First-principles data

crystal & symmetry & case & method & remark & result \\
\hline
reaction RhO(EtCp)* → RhO* + (EtCp)* on Rh(100) & - & - & harmonic transition-state theory on RPBE//rev-vdW-DF2 & a bond is so stretched that an adsorbate may be little more than its pieces; further bonds break past the saddle & log10 of the forward rate constant in s⁻¹ (200 °C) 6.0; log10 of the forward rate constant in s⁻¹ (300 °C) 7.1; log10 of the forward rate constant in s⁻¹ (400 °C) 7.9 \\
an O vacancy with added S near the interface of orthorhombic Hf0.5Zr0.5O2(100) on amorphous SiO2 & - & 0.3 Å into the orthorhombic Hf0.5Zr0.5O2 from interface 1 & r2SCAN meta-GGA & one site in one model; the same calculation in HSE06 missed its lab check & transition level above valence band of orthorhombic Hf0.5Zr0.5O2 (+2/0) 1.78 eV \\
zinc-blende GeSi & - & Si-site Sr ($\mathrm{Sr_{Si}}$), ordered structure, neutral defect, Sr relaxed off-site, resembling an interstitial–vacancy pair & HSE06 hybrid DFT & rough, as its electronic state depends on the k-points; rough, as an atom is too loosely held to be harmonic & stretching force constant between Sr and Ge (the 2 nearest Ge among the neighbors of Sr and of its starting site) 4.4 eV/Å²; stretching force constant between Sr and Ge (the 3rd to 4th nearest Ge among the neighbors of Sr and of its starting site) 3.9 eV/Å² \\
interstitial O near the interfaces of Hf$_{0.5}$Zr$_{0.5}$O$_2$ on an interfacial SiO$_2$ layer on Si(001) & - & 0.1 Å into the amorphous Hf0.5Zr0.5O2 from interface 2, the first interface of SiO2 with Hf0.5Zr0.5O2, bonded to 1 Si + 2 Zr at charge 0, bonded to 1 Si + 2 Zr at charge -2 & HSE06 hybrid DFT & one site in one model; one charge is only metastable; the defect moves or rebonds away from this site; its depth differs with its charge; this method missed its lab check; includes rebonding & mass-weighted displacement ΔQ between the charge states (0/-2) 17.2 amu^½ Å \\
N on O's site with added H near the interface of amorphous Al2O3 on β-Ga2O3(-201) & - & 1.1 Å into the β-Ga2O3 from interface 1 & r2SCAN meta-GGA & one site in one model; the passivant doesn't stay bonded at the defect; includes a wider rearrangement of the stack; the same calculation in HSE06 missed its lab check & transition level above valence band of β-Ga2O3 (+2/0) 0.66 eV \\
monoclinic HfO2 & P21/c & Zr on Hf's site next to interstitial Cu, charge +3 & r2SCAN meta-GGA & - & Bader charge of O (one atom 0.9 Å from the defect's centre) -1.17 e; Bader charge of O (one atom 2.1 Å from the defect's centre) -1.35 e; Bader charge of O (one atom 2.2 Å from the defect's centre) -1.16 e; Bader charge of O (one atom 2.3 Å from the defect's centre) -1.29 e; Bader charge of Hf (one atom 2.4 Å from the defect's centre) 2.61 e; Bader charge of O (one atom 2.4 Å from the defect's centre) -1.36 e \\
splitting of Si(OH)$_3$–CH$_3$ (a cluster mimicking low-k organosilica) at the Si–C bond by HF$_2$⁻ under aqueous conditions & - & 4 added explicit waters, c(etchant) = 1 mol/L, along the associative path & r2SCAN-D4/SMD//B3LYP-D4 & this method missed its lab check; the change with temperature is unreliable & log10 of the Eyring rate per bond in s⁻¹ (80 °C, 1 mol/L of etchant) -9.3 \\
product complex (PC) for the ligand exchange GaH$_2$(C$_2$H$_5$)(g) + AlH$_3$(g) → GaH$_3$(g) + AlH$_2$(C$_2$H$_5$)(g) & - & in the singlet electronic state & PW6B95-D3(BJ)//ωB97X-D3(BJ) & not checked against measurements & enthalpy at 298 K relative to the separated reactants -141.0 kJ/mol \\
Ru diffusion along the coincident-site Cu(111)/TaN(0001) heterointerface (N-terminated, WC-type TaN) & - & 4:3 coincidence cell, rotation angle 30°, TaN strained by -0.6% and -0.6% & GGA-PBEsol & the same calculation in r2SCAN missed its lab check; an idealized interface & energy of the substitutional Ru above the most stable state of Ru there 0.00 eV; energy of the pair of substitutional Ru and a vacancy on Cu sites above the most stable state of Ru there 0.42 eV \\
N-vacancy–2F complex near the interface of a HfO$_2$ overlayer on GaN(0001) & - & 1.5 Å inside GaN from interface 1, HfO$_2$/GaN on the (0001) Ga face & HSE06 hybrid DFT & one site in one model; this method missed its lab check & isotropic Ga-69 hyperfine coupling of the atom with the most spin (charge state 0) 2141.7 MHz \\
α-cristobalite SiO$_2$(101) slab bearing 4.9 single silanols (≡Si-OH) per square nanometer of surface & - & band of the Hf-N stretch of N bonded to two C and Hf (mixed with the rock of CH3 bonded to N; symmetric N-C stretch of CH3 bonded to N; one mode per cell) at the reacting site after the step O-Hf(C5H5)(NMe2)2* → O-HfH(C5H5)(NMe2)* + MeN=CH2 (earlier: HfCp(NMe2)3 binds at O-H and loses NMe2 as HNMe2), cell area 1.6 nm² & rev-vdW-DF2 & such values missed their lab check in r2SCAN+rVV10; the product may have lower forms & harmonic wavenumber 528 cm-1 \\
interstitial H in non-crystalline In-Si oxide of metal ratio In:Si = 5:1 & - & n = 18 electron-trap sites, E$_F$ = E$_{CBM}$ & DD-PBE0 & a learned potential made the glass; not checked against measurements & share of sites whose stable charge is +1 100 % \\
hexagonal SiC (4H, P6₃mc) with 1.3×10²¹ V atoms/cm³ occupying 2.78% of the C positions & - & q = 0 dopants repeated periodically, hexagonal site bonded to 4 Si, r2SCAN lattice constants of the undoped host, Cₛ site symmetry, spin-orbit omitted & TASK on r2SCAN geometries & not checked against measurements; another form is close in energy, and other methods may prefer it & calculated mean energy of the second-lowest majority-spin impurity band in the gap (above the valence band edge) 0.70 eV; calculated bottom of the second-lowest majority-spin impurity band in the gap (above the valence band edge) 0.51 eV; calculated top of the second-lowest majority-spin impurity band in the gap (above the valence band edge) 0.95 eV; filling of the second-lowest majority-spin impurity band in the gap 100 %; share on V of the second-lowest majority-spin impurity band in the gap 51 %; share on V's neighbors of the second-lowest majority-spin impurity band in the gap 18 % \\
dimolybdenum carbide & Pbcn, orthorhombic & interstitial Pt ($\mathrm{Pt_{i}}$) & RPBE on r2SCAN geometries & not checked against measurements; a lower, disordered structure isn't counted & solution energy (against bulk Pt) 5.41 eV \\
wurtzite CdS (P6₃mc) with an Ga-for-Cd substitution of 6.25%, 1.2×10²¹ per cm³ & - & periodically arranged neutral impurities, cell dimensions from r2SCAN+rVV10 for the undoped crystal, no spin-orbit interaction & TASK on r2SCAN geometries & not checked against measurements & shift of the valence band edge on doping (aligned at the host's cores) -0.067 eV; spectral weight kept by the valence band edge 92 %; share of the valence band edge on Ga 0.2 %; shift of the conduction band edge on doping (aligned at the host's cores) -0.405 eV; spectral weight kept by the conduction band edge 73 %; share of the conduction band edge on Ga 19 % \\
reaction Hf(NH3)Cp2Cl2* → Hf(HCl)(NH2)Cp2Cl* on Hf/N-terminated HfN(100) & - & - & harmonic transition-state theory on r2SCAN+rVV10//rev-vdW-DF2 & the same calculation in rev-vdW-DF2 missed its lab check on barriers; the barrier may be far too high, as the path may not begin at the reactant's lowest pose; only an estimate, as no saddle converged & log10 of the forward rate constant in s⁻¹ (200 °C) -7.6; log10 of the forward rate constant in s⁻¹ (300 °C) -4.0; log10 of the forward rate constant in s⁻¹ (400 °C) -1.4 \\
Al(CH3)2 adsorbed on Al-terminated Al3Ta(110) precovered with 8.6 CH3O per nm² & - & 1.4 nm² cell & RPBE//rev-vdW-DF2 & the same calculation in rev-vdW-DF2 missed its lab check on clean surfaces; the surface itself rearranges; the layer rearranges into a higher form than its reference, and a lower one may exist; an adsorbed state may be short-lived; the layer has a lower arrangement that the search missed & formation energy (against Al(s), CH4(g) and H2(g)) 1.55 eV \\
SiHCl$_3$ on an unsupported h-BN monolayer & - & molecular adsorption, coverage 0.74 nm⁻² & RPBE-D3//r2SCAN+rVV10 & not checked against measurements & adsorption energy (negative if bound) -0.33 eV \\
monoclinic Hf$_{0.5}$Zr$_{0.5}$O$_2$, space group P21/c, with Al on 9.38% and V on 9.38% of cation sites & - & 0 GPa, Hf$_{13}$Zr$_{13}$Al$_3$V$_3$O$_{64}$ quasirandom supercell, single configuration & DFT-LDA & not checked against measurements & mean optical permittivity 5.39 \\
SiH$_3$SiH$_2$ adsorbate on the Si termination of NiSi$_2$(111) with an existing CH$_2$CHCH$_2$ adlayer (5.2 CH$_2$CHCH$_2$ nm⁻²) & - & surface cell area 1.15 nm² & r2SCAN+rVV10//rev-vdW-DF2 & the same calculation in rev-vdW-DF2 missed its lab check on clean surfaces; the surface itself rearranges; the layer rearranges into a higher form than its reference, and a lower one may exist; the layer has a lower arrangement that the search missed; the search may have missed a lower arrangement of the layer & formation energy (against SiH4(g) and H2(g)) 0.05 eV; change in adsorption energy from the clean surface (positive if weaker) 0.85 eV \\
wurtzite AlN & P63mc & O on N's site next to O on N's site, charge -1, spin 1/2, about C1 symmetry, nucleus: O with 3 Al at 1.79 to 1.85 Å, part of the defect, 3.8 Å from the atom with the most spin & HSE06 hybrid DFT & this charge is never the stable one; rough, as it's sensitive to the k-mesh & isotropic ¹⁷O hyperfine coupling a -6.12 MHz; axial ¹⁷O hyperfine coupling b (A∥ = a + 2b) -0.13 MHz \\
4H-silicon carbide & - & Si-site Ti paired with Si-site Be ($\mathrm{Ti_{Si}}$–$\mathrm{Be_{Si}}$), 4H polytype, charge 0, spin 1, on the hexagonal site of Si and the quasi-cubic site of Si, about Cs symmetry, nucleus: Si with 4 C at 1.86 to 1.90 Å, 1.86 Å from the atom with the most spin, mean of 2 alike & DD-PBE0 on HSE06 geometries & - & net spin on the atom (in its Voronoi cell) 0.001 electrons \\
gas-phase dissociative electron attachment e⁻ + TePhCl → TePh⁻ + Cl & - & - & CCSD(T)//ωB97X-D3(BJ) & not checked against measurements & thermochemical threshold energy at 0 K 0.45 eV \\
cubic yttrium oxide & - & Y-site Bi ($\mathrm{Bi_{Y}}$), charge -3, spin 1/2, on the Y site with 6 O at a mean 2.28 Å, about C1 symmetry, nucleus: O with 3 Y at 2.20 to 2.26 Å and 1 Bi at 2.36 Å, 2.36 Å from the atom with the most spin & HSE06 hybrid DFT & this charge is never the stable one & isotropic ¹⁷O hyperfine coupling a -16.4 MHz; axial ¹⁷O hyperfine coupling b (A∥ = a + 2b) -7.79 MHz; quadrupole coupling eQVzz/h of ¹⁷O -2.88 MHz; field-gradient asymmetry η 0.25; net spin on the atom (in its Voronoi cell) 0.061 electrons; net s spin on the atom (in its PAW sphere) 0.002 electrons \\
a-In-Zn-O (cation ratio In:Zn = 1:2) & - & O atom (bonded to 2 In and 2 Zn; 3.71 Å from the defect) at an O vacancy (charge +2; the missing O was bonded to 2 In and 2 Zn; nearest metals Zn at 1.7 Å, In at 2.2 Å, In at 2.3 Å, Zn at 2.9 Å and Zn at 3.2 Å) & r2SCAN meta-GGA & not checked against measurements; a learned potential made the glass; without the cell's charged background, about 0.2 eV higher per unit of positive charge; with the core hole its sign may differ & initial-state O 1s binding-energy shift (relative to its element's mean in the defect-free film) 0.53 eV; initial-state O 1s binding-energy shift (relative to the same atom without the defect) -0.06 eV \\
CdMg$_3$Te$_4$ & P$\bar{4}$3m, cubic & Cd-site Ru ($\mathrm{Ru_{Cd}}$), ordered alloy & HSE06 hybrid DFT & spin-orbit coupling matters here, and is left out; less sure for a partly filled d or f shell; a charge may not be stable; the host's gap may be too narrow & transition level above valence band (+2/+1) 0.25 eV; transition level below conduction band (+2/+1) 2.51 eV \\
the gas-phase silylation Pt(acac)2 + SiHCl3 → Pt(SiCl3)(acac) + Hacac & - & Hacac: acetylacetone (enol), acac: acetylacetonate & PBE0-D3(BJ)//ωB97X-D3(BJ) & not checked against measurements & transition-state enthalpy at 298 K (relative to the separated reactants, singlet path, step 1 of 2) 97.8 kJ/mol \\
diamond cubic Si & Fd-3m & Pt on Si's site next to S on Si's site, charge -1, spin 1/2, about Cs symmetry, nucleus: S with 2 Si at 2.20 Å and 1 Pt at 2.40 Å, part of the defect, 2.4 Å from the atom with the most spin & HSE06 hybrid DFT & this charge is never the stable one; the isotropic part lacks core polarization & isotropic ³³S hyperfine coupling a -10.1 MHz; axial ³³S hyperfine coupling b (A∥ = a + 2b) -1.19 MHz \\
the reaction SiH3N(CH3)2* → N(CH3)2* + SiH3* on Si-terminated IrSi(011) (axes b < a < c) precovered with 5.1 F per nm² & - & 1.57 nm² cell & optB88-vdW//rev-vdW-DF2 & the same calculation in rev-vdW-DF2 missed its lab check on clean surfaces' barriers; the surface itself rearranges; any barrier to entering the layer is left out; only an estimate, as no saddle converged & energy of the transition state relative to the gas-phase reactant -0.30 eV \\
aqueous oxidation of the Si-H bond of an edge SiH-H group on an H-capped ten-atom silicon cage modelling the Si(100) face, by H$_2$O$_2$ with NH$_3$ & - & multi-step oxidation pathway, 3 extra explicit waters, 1 mol L⁻¹ pre-associated etchant & ωB97M-V/SMD//B3LYP-D4 & this method missed its lab check & electronic energy of the reactant complex relative to the separated reactants -28.7 kJ/mol; electronic energy of the first transition state relative to the separated reactants (Si-O forms) 3.5 kJ/mol; electronic energy of the intermediate relative to the separated reactants (adduct) -18.5 kJ/mol; electronic energy of the product complex relative to the separated reactants -458.6 kJ/mol \\
GaN with SiO$_2$ films on its polar faces & - & N atom (bonded to 1 Si at 1.89 Å and 3 Ga at 1.95 to 2.00 Å; bonded to the added Si; 1.3 Å into the GaN from the interface at the Ga face (0001) of GaN) at a Ga dangling bond (backed by three N) with Si in place of the Ga (charge 0; 0.6 Å into the GaN from the interface at the Ga face (0001) of GaN) in a stack & PBEsol ΔSCF on HSE06 geometries & atoms' shifts narrowly missed their lab check; one small model of the interface & core-level N 1s binding-energy shift (relative to the same atom without the defect) 0.15 eV; initial-state part of the N 1s shift (relative to the same atom without the defect) 0.26 eV; final-state (screening) part of the N 1s shift (relative to the same atom without the defect) -0.11 eV \\
amorphous InGaZnO4 with 6.9 OH per nm² & - & band of the Si-O stretch of OH bonded to Si (mixed with the Si-O stretch of O bonded to Ga and Si; one mode per cell) at the reacting site after the step O-Si(SiCl3)Cl2* + H2O → O-Si(SiCl3)Cl(OH)* + HCl (earlier: Si2Cl6 binds at O-H and loses Cl as HCl; SiCl3 = trichlorosilyl), 1.2 nm² cell & GGA-PBEsol & not checked against measurements; one small patch, and a learned potential made the glass; another conformer than in r2SCAN+rVV10; the product may have lower forms & infrared intensity (per cell, field normal to the surface) 12 km/mol \\